When tetragonal TiNb$_{2}$Cu (P4mm) is calculated with r2SCAN meta-GGA, the NN Ti–Cu separation is 2.74 Å, the NN Nb–Cu separation is 2.77 Å and the Nb–Nb nearest-neighbor distance is 2.77 Å.

When monoclinic BaSr(CO$_{3}$)$_{2}$ (C2/c) is calculated with r2SCAN meta-GGA, the electron effective mass m$_{e}$* along the b direction is 0.76 m_e, the effective electron mass at 19° to the a* axis is 0.82 m_e and the electron effective mass at 19° from the c axis is 8.2 m_e.

We ran r2SCAN meta-GGA on tetragonal ScPd$_{5}$Al$_{2}$ (I4/mmm) and found that its rigidity modulus is 72.9 GPa, its modulus of elasticity in tension is 190 GPa, its Poisson's ratio is 0.30, its calculated density is 8.77 g/cc, its hydrostatic bulk modulus is 162 GPa and its A$_{U}$ is 0.34.

When triclinic Mn$_{7}$(PO$_{4}$)$_{6}$ (P$\bar{1}$) is calculated with r2SCAN+U, the number of electrons in occupied 3d states per Mn atom is 5.0, the centre of gravity of the occupied Mn 3d states with respect to the top of the valence band is -3.26 eV, the number of electrons in occupied 3p states per P atom is 1.0, the centre of gravity of the occupied P 3p states with respect to the top of the valence band is -6.28 eV, the number of electrons in occupied 2p states per O atom is 5.1 and the centre of gravity of the occupied O 2p states with respect to the top of the valence band is -4.11 eV.

When orthorhombic MnNiZn (Imm2) is calculated with r2SCAN meta-GGA, the rigidity modulus is 54.6 GPa, the modulus of elasticity in tension is 144 GPa, the Poisson's ratio is 0.32, the calculated density is 7.82 g/cc, the hydrostatic bulk modulus is 132 GPa and the A$_{U}$ is 5.4.

When orthorhombic Hf$_{2}$ZrCu$_{4}$Si$_{4}$ (Immm) is calculated with r2SCAN meta-GGA, the plasma frequency ω$_{p}$ is 3.52 eV, the root-mean-square Fermi velocity is 4.24 ×10⁵ m/s, the interconnect figure of merit ρλ is 18.6 ×10⁻¹⁶ Ω m², the lowest free-carrier plasma energy is 3.21 eV, the Drude plasma energy (maximum over directions) is 3.98 eV and the ρ$_{0λ}$ along the best axis is 14.8 ×10⁻¹⁶ Ω m².

We ran r2SCAN+rVV10 on trigonal FePd$_{2}$O$_{6}$ (P$\bar{3}$1m) and found that its energy above the convex hull is 122 meV per atom, its cohesive energy of the solid is 4.14 eV per atom and its calculated density is 6.07 g/cc.

When Mg4Ag2Zn2Ga (P-1) is calculated with r2SCAN meta-GGA, the worst-axis ρ$_{0λ}$ is 22.4 ×10⁻¹⁶ Ω m².

We ran r2SCAN+U on rhombohedral Mg2UMoO6 (R3) and found that its EFG tensor eigenvalue V$_{zz}$ for Mo is 0.53 ×10²¹ V/m², its asymmetry parameter η of the Mo EFG tensor is 0.00, its magnitude of e²qQ/h at the Mo site is 0.282 MHz and its position of the highest-frequency peak in the molybdenum NQR spectrum is 0.085 MHz.

We ran r2SCAN meta-GGA on tetragonal Ni$_{5}$Ga$_{2}$Al (I4/mmm) and found that its C$_{abs}$/V of a small sphere in water (400–700 nm) is 23 μm²/μm³ and its C$_{abs}$/V of a small sphere in water (700–1350 nm) is 4.5 μm²/μm³.

We ran r2SCAN meta-GGA on tetragonal MgZr$_{3}$ (P4/mmm) and found that its mean Bader charge on magnesium atoms is 1.09 e and its mean Bader charge on zirconium atoms is -0.36 e.

When MnNiPtGa (F-43m) is calculated with r2SCAN meta-GGA, the d ln M/d ln V is 0.53 and the hydrostatic bulk modulus is 174 GPa.